Calculated properties

crystal & case & functional & remark & result \\
\hline
an N vacancy with added F near the interface of Al2O3 on GaN(0001) & 4.1 Å into the GaN from interface 1, the Ga face, (0001), of GaN against Al2O3 & r²SCAN & one site in one model; the same calculation in HSE06 missed its lab check & transition level above valence band of GaN (+2/0) 2.00 eV \\
H-covered Si(001)-2×1 & band of the bend of SiH bonded to two Si and Sn (mixed with the bend of SiH bonded to three Si; the higher in wavenumber of 2 such; one mode per cell) at the reacting site before the step H* + H* → H2(g) (at neighbouring atoms of two dimers in one row (Si-H and Sn-H)), 2.4 nm² cell & r²SCAN+rVV10 & not checked against measurements & infrared intensity (per cell, field normal to the surface) 0.0 km/mol \\
outward diffusion of O at the Al/Co-terminated CoAl(110) surface & the most weakly bound atom of an adsorbed layer of 4.4 O atoms/nm² (3 per cell), with the others left on the surface, from its most stable site up to 2.15 Å deep to that on the surface & RPBE on rescaled rev-vdW-DF2 geometries & not checked against measurements; a lower route may have been missed; the saddle leads to a state with another adatom moved & overall barrier (without zero-point energy) 0.49 eV \\
the aqueous cleavage of the Si-N bond of Si(NH2)2(OH)-N(SiH3)2 (a cluster model of silicon nitride) by F⁻ with NH4⁺ & 3 further explicit waters, etchant at 1 mol/L, its parts already together, an alternative to the lowest path found, associative path & r²SCAN-D4/SMD//B3LYP-D4 & this method missed its lab check; ωB97M-V's Si-N barriers are far below those from measured etch rates & Gibbs energy barrier at 25 °C (largest rise from the reactants or any minimum reached first) 84.4 kJ/mol \\
a-GeS$_{2}$ & reaction S-S + HCl → S-Cl + H-S of one molecule with one S-S bond, at one 2.06 Å bond picked for a low product, with the attacked S bonded to 1 S and 1 Ge, and the leaving S to 1 S and 1 Ge at an angle of 114° to the bond & PBE0-D3(BJ) on r²SCAN+rVV10 geometries & the same calculation in r2SCAN+rVV10 missed its lab check on reaction energies; a learned potential made the glass & reaction energy (from the free gas and the empty glass, negative if favourable) -0.34 eV \\
bare (110) surface of GaSb & etch step NF3(g) → F (on 1 Ga) + NF2 (on 1 Sb) (NF3 breaking its N-F bond), A$_{cell}$ = 1.58 nm² & r²SCAN+rVV10 & not checked against measurements & adsorption energy before reaction (negative if bound) -0.19 eV; reaction energy (from the separated reactants to the product) -2.13 eV \\
amorphous gallium zinc oxide with an atomic Ga:Zn ratio of 5:1 & Ga atom (bonded to 5 O; 3.89 Å from the defect) at an O vacancy with one H 3.9 Å away (charge -1; as H on metal; the missing O was bonded to 2 Ga and 2 Zn; the metals nearest to the vacant site are Ga at 1.4 Å, Ga at 1.7 Å, Ga at 2.1 Å, Ga at 3.0 Å and Ga at 3.6 Å) & LAK on r²SCAN geometries & such values missed their lab check; a learned potential made the glass; metals trap two of the electrons & quadrupole coupling C_Q of ⁷¹Ga 13.6 MHz \\
gaseous HfCl(OEt) & name: chloro(ethoxo)hafnium & binary-encounter-Bethe (BEB) theory on G0W0 levels//ωB97X-D3(BJ) & not checked against measurements; the spin-orbit correction may lower a closed shell slightly too much & total electron-impact ionization cross section at 8 eV 0.371 Å²; total electron-impact ionization cross section at 10 eV 1.20 Å²; total electron-impact ionization cross section at 12 eV 2.02 Å²; total electron-impact ionization cross section at 15 eV 4.16 Å²; total electron-impact ionization cross section at 20 eV 7.76 Å²; total electron-impact ionization cross section at 30 eV 12.4 Å² \\
reaction Sc(MeCp)3* → Sc(MeCp)2* + (MeCp)* on Al/Sc-terminated Al3Sc(111) precovered with 3.4 C2H5 per nm² & slab cell with a surface area of 2.03 nm² & RPBE//rev-vdW-DF2 & the barrier may be too high, as the path starts above the reactants' lowest state; only an estimate, as no saddle converged & energy of the transition state relative to the gas-phase reactant 3.48 eV \\
gas-phase protolysis Pt(CH3)2(cod) + (CH3)3CNH2 → Pt((CH3)3CNH)(CH3)(cod) + CH4 & cod: 1,5-cyclooctadiene & ωB97M-V//ωB97X-D3(BJ) & this method missed its lab check on transition metals' reaction enthalpies & reaction enthalpy at 298 K -0.3 kJ/mol; Gibbs energy of reaction at 100 °C and 1 bar 18.3 kJ/mol; Gibbs energy of reaction at 200 °C and 1 bar 24.0 kJ/mol; Gibbs energy of reaction at 300 °C and 1 bar 29.8 kJ/mol; Gibbs energy of reaction at 400 °C and 1 bar 35.8 kJ/mol \\
c-boron nitride & S atom occupying a N lattice site next to a S atom occupying a N lattice site (S$_{\mathrm{N}}$–S$_{\mathrm{N}}$), charge 0, atom: S with 4 B at 1.73 to 1.79 Å, part of the defect & HSE06 ΔSCF on r²SCAN geometries & such values missed their lab check, which had only other elements & core-level S 2p binding-energy shift (relative to S on N's site at charge +1) -0.93 eV \\
the reactant complex of the gas-phase abstraction Pt(MeCp)(CH3)3 + Br → Pt(cyclo[C(CH2)CHCHCHCH])(CH3)3 + HBr & doublet & ωB97X-D3(BJ) & - & entropy at 298 K and 1 bar relative to the separated reactants -112.6 J/(mol K); Pt-Br distance (additional bond between the two reactants) 2.50 Å; Pt-Br Mayer bond order (additional bond between the two reactants) 0.65; total Hirshfeld charge on the first reactant's atoms 0.37 e; net spin population on the first reactant's atoms 0.97 \\
hydroxylated h-La$_{2}$O$_{3}$(0001) with 10.0 OH nm⁻² & N atom (in C6H18N3Zr; bonded to 2 C and Zr; accepting an H bond from O; one of 3 alike) of the adsorbed product of the step O-H* + Zr(NMe2)4 → O-Zr(NMe2)3* + HNMe2, areal coverage of 0.83 per square nanometer & HSE06 ΔSCF on r²SCAN+rVV10 geometries & its lab check passed, but had no case like this; one of several forms of this termination; the surface is metastable, as it has a lower form; the product may have lower forms; a little less sure, as it converged slowly & core-level N 1s binding energy (from the vacuum level of the adsorbate-free surface, calibrated to one measured line) 400.97 eV \\
thermal ALD of CuAl2 on Al/Cu-terminated θ-CuAl2(101) from Cu(dmap)2, then Al(CH3)2Cl, then H2 & doses: 10 Pa for 2 s then 100 Pa for 10 s then 100 Pa for 10 s, with 5 s purges, dmap: 1-dimethylamino-2-propoxide & a mean-field microkinetic model on optB88-vdW//rev-vdW-DF2 (worse than guessing on published processes) & this model missed its lab check; the precursor already loosens a ligand as it lands; the model has no sink for the precursor's carbon, so any that stays limits growth; saturation is unsure, as dense layers rebuild the surface; no growth of CuAl2, with solid C favoured; that may be false, as this functional puts deposition too far uphill & net Al growth per cycle (100 °C) 0.00 atoms/nm²; net Cu growth per cycle (100 °C) 0.00 atoms/nm² \\
an O vacancy with added 2 F near the interface of SiO2 on the polar faces of GaN & 1.4 Å into the amorphous SiO2 from interface 2, the N face, (000-1), of GaN against SiO2 & r²SCAN & one site in one model; not checked against measurements & binding energy (positive if bound) relative to 2 separate atoms of interstitial F 4.2 Å into the amorphous SiO2 (Fermi level at the CBM of GaN) 1.79 eV \\
gas-phase ion-pair formation e⁻ + AsMe2(tBu) → AsMe(tBu)⁺ + CH3⁻ + e⁻ & - & ωB97M-V//ωB97X-D3(BJ) & not checked against measurements & thermochemical threshold energy at 0 K 9.98 eV \\
reaction SiH2Cl2* → SiH2Cl* + Cl* on Si-terminated IrSi(011) (axes b < a < c) precovered with 8.9 Cl per nm² & slab cell with a surface area of 1.57 nm² & harmonic transition-state theory on rev-vdW-DF2 & this method missed its lab check on clean surfaces' barriers; the layer rearranges into a higher form than its reference, and a lower one may exist & log10 of the forward rate constant in s⁻¹ (200 °C) 3.2; log10 of the forward rate constant in s⁻¹ (300 °C) 4.6; log10 of the forward rate constant in s⁻¹ (400 °C) 5.5; log10 of the backward rate constant in s⁻¹ (300 °C, per site at unit coverages) 6.0; log10 of the reaction probability per collision from the gas (300 °C, if the layer doesn't block it) -8.9 \\
CHCCHCHCHC adsorbed on the N/Ti-terminated TiN(100) surface & - & RPBE//rev-vdW-DF2 & the same calculation in rev-vdW-DF2 missed its lab check & formation energy (against CH4(g) and H2(g)) 11.13 eV \\
initially bare Al(110), then modified (added O: 2.2 per nm²) & recoil ejection of Al from the surface, kick along the outward normal to the Al atom, which has 6 Al-Al and 2 Al-O bonds to the surface and lies 1.29 Å below the highest atom, 0.90 nm² cell at 0 K & r²SCAN+rVV10 on r²SCAN geometries & the same calculation in r2SCAN missed its lab check on differences between elements' cohesive energies & frozen-atom removal energy (to take neutral Al far away with every atom frozen) 5.56 eV \\
bare bixbyite In2O3(111) & Mo atom (bonded to 2 O and 2 Cl, and to O of the surface) of intact adsorbed MoO2Cl2, coverage 0.56 per nm² & r²SCAN+rVV10 & at best metastable, as a reacted form is lower & shortest bond length Mo-O 1.67 Å; longest bond length Mo-O 1.74 Å; shortest bond length Mo-Cl 2.29 Å; longest bond length Mo-Cl 2.54 Å; bond length Mo-O (to the surface) 1.99 Å; height above the adsorbate-free surface's top heavy atom 1.6 Å \\
HfO$_{2}$ (monoclinic, (001) orientation) on SiO$_{2}$ (amorphous) & O atom (bonded to 4 Hf at 2.08 to 2.42 Å; 2.1 Å from the defect's centre; 5.3 Å into the monoclinic HfO2 from the interface) at an O vacancy (charge +2; 5.9 Å into the monoclinic HfO2 from the interface) in a stack & HSE06 ΔSCF & atoms' shifts narrowly missed their lab check; one small model of the interface & core-level O 1s binding-energy shift (relative to the mean line inside the monoclinic HfO2 without the defect) 1.24 eV \\
amorphous InGaZnO$_{4}$ surface with 6.9 OH groups per nm² & band of the rock of CH3 bonded to Al (the higher in wavenumber of 2 such; 2 modes per cell) at the reacting site after the step O-H* + AlMe3 → O-AlMe2* + CH4, 1.2 nm² per periodic cell & rev-vdW-DF2 & such values missed their lab check in r2SCAN+rVV10; one small patch, and a learned potential made the glass; the product may have lower forms & harmonic wavenumber (intensity-weighted mean) 684 cm-1 \\
the aqueous cleavage of the Si-O bond of Si(OH)-O at a corner of the cube Si8O12, whose other corners bear H (a cluster model of SiO2) by HF with H3O⁺ & 3 further explicit waters, etchant at 1 mol/L, its parts already together, associative path & LC-ωPBE-D3(BJ)/SMD//B3LYP-D4 & this method missed its lab check; in ωB97M-V/SMD it lies below a neighboring minimum, so is no barrier from that side & Gibbs energy of the second transition state relative to the separated reactants (Si-O breaks and H transfer, 25 °C) 64.3 kJ/mol \\
unsupported 3-cation-layer (001) slab cleaved from ferroelectric o-ZrO$_{2}$ (Pca21) & polar along c, both faces bare & r²SCAN on r²SCAN+rVV10 geometries & not checked against measurements; includes the effect of the field from its faces' net charge; it may have no barrier to the lower form; only metastable & excess energy per surface area (mean of both faces, relative to the crystal) 2.190 J/m²; energy relative to the bulk monoclinic (P21/c) phase 1266.2 meV per cation \\
oxygen vacancy in amorphous mixed In–Si oxide, metal ratio In:Si = 5:1 & average over sites & HISS & a learned potential made the glass; leaves out levels buried in the valence band, so may be too shallow; some of its traps are shallow in r2SCAN, and may ionise in a larger cell & filled Kohn-Sham defect level relative to the conduction band minimum (charge 0) -1.73 eV \\
MFM capacitor at V = 0 (film: Pca21 Hf$_{0.5}$Zr$_{0.5}$O$_{2}$ (001), both electrodes: W (110)) & 8 cation planes thick, ordered alloy, bcc W strained to fit the film, abrupt single-domain model, polarization counted from cubic fluorite, with Pt in place of the metal of the electrode's first plane at its top interface, at the top electrode & PBEsol on r²SCAN+rVV10 geometries & the same calculation in r2SCAN+rVV10 missed its lab check; an electrode reconstructed; includes any change in the interface's bonding & change in the electron barrier on polarization switching (pointing away from the electrode minus toward it) -0.82 eV \\
monoclinic gallium(III) oxide & C atom occupying an O lattice site next to a S atom occupying an O lattice site (C$_{\mathrm{O}}$–S$_{\mathrm{O}}$), net charge 0, at the O lattice position having 3 Ga atoms 1.84 to 1.94 Å away & r²SCAN & - & Bader charge of O (mean over 2 atoms 3.7 Å from the defect's centre) -1.30 e \\
the gas-phase protolysis MoH2(EtCp)2 + CH3OH → MoH2(CH3O)(EtCp) + EtCpH & EtCpH: 1-ethylcyclopentadiene & transition-state theory with Eckart tunneling on PBE0-D3(BJ)//ωB97X-D3(BJ) & the same calculation in ωB97M-V missed its lab check on rates; part of the path wasn't followed, so the barrier may be higher & log10 of the rate constant in cm³ molecule⁻¹ s⁻¹ (100 °C, high-pressure limit) -36.5; log10 of the rate constant in cm³ molecule⁻¹ s⁻¹ (200 °C, high-pressure limit) -32.0; log10 of the rate constant in cm³ molecule⁻¹ s⁻¹ (300 °C, high-pressure limit) -29.1; log10 of the rate constant in cm³ molecule⁻¹ s⁻¹ (400 °C, high-pressure limit) -26.9 \\
amorphous 3:2:1 indium-gallium-zinc oxide & O atom (neighbours Ga at 1.90 Å (which has 4 O), Ga at 1.99 Å (4 O), In at 2.26 Å (6 O), In at 2.41 Å (6 O)), non-defective cell, melt-quench realization 3, spectrum broadened by 1 eV, photon energies calibrated using the experimental ZnO peak & r²SCAN with a full core hole & not checked against measurements; a learned potential made the glass & peak cross-section of the O K-edge absorption (1st of 2 peaks) 1.25 Mb; peak cross-section of the O K-edge absorption (2nd of 2 peaks) 1.05 Mb \\
single Bi adatom at a type-A step edge (square microfacet) of Cu(111) & - & r²SCAN+rVV10 & - & distance to the nearest Cu atom (at the step's foot) 2.68 Å; Bader charge (at the step's foot) 0.11 e; magnitude of its Hirshfeld spin moment (at the step's foot) 0.00 μB \\
gas-phase abstraction Sc(Me-amd)Cp2 + CH3 → Sc(CH3NC(CH2)NCH3)Cp2 + CH4 & Me-amd: N,N'-dimethylacetamidinate & transition-state theory with Eckart tunneling on ωB97M-V//ωB97X-D3(BJ) & not checked against measurements & log10 of the rate constant in cm³ molecule⁻¹ s⁻¹ (100 °C, high-pressure limit) -19.4; log10 of the rate constant in cm³ molecule⁻¹ s⁻¹ (200 °C, high-pressure limit) -18.4; log10 of the rate constant in cm³ molecule⁻¹ s⁻¹ (300 °C, high-pressure limit) -17.7; log10 of the rate constant in cm³ molecule⁻¹ s⁻¹ (400 °C, high-pressure limit) -17.2 \\
hydrogen-doped cubic SrTiO$_{3}$ (space group Pm-3m), 1.23% O-site substitution, 6.2×10²⁰ cm⁻³ & periodic charge-neutral doping, pristine r2SCAN lattice constants, SOC not included & TASK on r²SCAN geometries & the same calculation in HSE06 missed its lab check & theoretical change in the band gap on doping (between the host-like band edges) 0.101 eV \\